Calculated properties

TiCrAlC (P-3m1)
functional: MACE-MPA-0 (machine-learned potential)
lowest zone-center optical phonon frequency (negative if imaginary): 97.22 cm-1

Ga2 In1 S1 Se2 (Cm), freestanding sheet, 2 layers thick
functional: DFT (PBE)
remark: doubtful
EA: 3.96 eV